Computed values

CaWF₆ in P312, no. 149 was studied in r2SCAN, where its DOS near EF (about ±0.2 eV) equals 1.951 states/eV per atom. Within LAK, CaMoAsO₆ in P312, no. 149 (at the lattice parameters of BaMoAsO₆) is found to have a DOS near EF (about ±0.2 eV) of 0.320 states/eV per atom.